Computed values

half-Heusler SnAuMg
functional: DFT (PBEsol)
electrical resistivity of a square nanowire 8 nm wide at 300 K (with SOC): 21.0 μΩ-cm

Al3Ir4Mg (space group Im-3m)
functional: DFT (PBEsol)
electrical resistivity of a square nanowire 8 nm wide at 300 K (with SOC): 21.9 μΩ-cm

OsWTa2 (space group Fm-3m)
functional: DFT (PBEsol)
electrical resistivity of a square nanowire 8 nm wide at 300 K (with SOC): 39.1 μΩ-cm

PdIrLu2 (space group Fm-3m)
functional: DFT (PBEsol)
electrical resistivity of a square nanowire 8 nm wide at 300 K (with SOC): 15.0 μΩ-cm

ThRh3B (space group Pm-3m)
functional: DFT (PBEsol)
electrical resistivity of a square nanowire 8 nm wide at 300 K (with SOC): 110.7 μΩ-cm

MgZrIr2 (space group Fm-3m)
functional: DFT (PBEsol)
electrical resistivity of a square nanowire 8 nm wide at 300 K (with SOC): 96.7 μΩ-cm

LiIr (space group P63/mmc)
functional: DFT (PBEsol)
electrical resistivity of a square nanowire 8 nm wide at 300 K (with SOC): 15.4 μΩ-cm

TlPd5CsTe2 (space group P4/mmm)
functional: DFT (PBEsol)
electrical resistivity of a square nanowire 8 nm wide at 300 K (with SOC): 34.4 μΩ-cm